DFT results

Formula, System, Theory, Remark, Result
bare Cu(111), "Cl atom (in AlCl2; bonded to Al, and to Cu of the surface) of the adsorbed product of the step AlCl3 → AlCl2* + Cl*, coverage 1.14 per nm²", r2SCAN on r2SCAN+rVV10 geometries, the product may have lower forms, "Bader charge of Cl (ground state) -0.76 e; Bader charge of Cl (with the core hole, counting its charge) -0.08 e; adsorbate's gain of Bader electrons with the core hole (which overstates the charge transfer) 0.60"
a-Ta2O5 (4.7 OH/nm²), "Cl atom (bonded to Mo; accepting an H bond from O; Cl-Mo 2.42 Å) of intact adsorbed MoO2Cl2, surface concentration Γ = 0.79 nm⁻²", r2SCAN on r2SCAN+rVV10 geometries, "one small patch, and a learned potential made the glass; the surface is metastable, as it has a lower form", "Bader charge of Cl (ground state) -0.60 e; Bader charge of Cl (with the core hole, counting its charge) 0.06 e; adsorbate's gain of Bader electrons with the core hole (which overstates the charge transfer) 0.21"
"hydroxylated monoclinic ZrO2(-111), with 4.5 bridging OH per nm²", "Cl atom (in Cl4Ta; bonded to Ta; accepting an H bond from O) of the adsorbed product of the step O-H* + TaCl5 → O-TaCl4* + HCl, coverage 0.75 per nm²", r2SCAN on r2SCAN+rVV10 geometries, the product may have lower forms, "Bader charge of Cl (ground state) -0.60 e; Bader charge of Cl (with the core hole, counting its charge) 0.06 e; adsorbate's gain of Bader electrons with the core hole (which overstates the charge transfer) 0.21"
"CoSi2(111) without adsorbates, its outer trilayer consisting of one Co plane between two Si planes", "Cl atom (bonded to Si of the surface; one of 2 alike) of reacted PCl3 (split into P (on Co and Si), 2 × Cl (on Si) and Cl (on Co and Si)), surface concentration Γ = 0.91 nm⁻²", r2SCAN on r2SCAN+rVV10 geometries, other products may be lower, "Bader charge of Cl (ground state) -0.73 e; Bader charge of Cl (with the core hole, counting its charge) -0.07 e; adsorbate's gain of Bader electrons with the core hole (which overstates the charge transfer) 0.42; range of the initial-state Cl 2p3/2 shifts over the like atoms (highest less lowest) 0.22 eV"